{"formula": "β-trisilicon tetranitride", "case": "C at the Si position, charge -2, C relaxed off the site", "xc": "r2SCAN", "C displacement from the ideal lattice site [angstrom]": 0.90}
{"formula": "wurtzite AlN", "sg": "P63mc", "case": "C on Al's site, neutral, 1 unpaired electron, C relaxed off the site", "xc": "r2SCAN", "C displacement from the ideal lattice site [angstrom]": 0.59}